Calculated properties

crystal, symmetry, system, method, DOS near EF (about ±0.4 eV) [states/eV per atom]
La5Sn3Br, P63/mcm, "neutral missing La atom (7-fold site), 36-atom cell", r²SCAN, 0.693
Hf2S, P-3m1, "Mo-on-Hf substitution, 1 in 18", HSE, 0.341
Ba3InO, R-3m, "Pb-on-In substitution, 1 in 7", HSE, 0.632
Ba2AgAuAs2, P-6m2, "neutral missing Au atom, 24-atom cell", r²SCAN, 0.191